With DFT (PBEsol), we obtain for MgAlInTiN4 (space group P3m1) a bulk modulus of 168 GPa.
With PET-MAD-S 1.6+D3(BJ) (machine-learned potential), we obtain for Ga12Te9Se2S (space group P31m, #157) a bulk modulus of 28 GPa.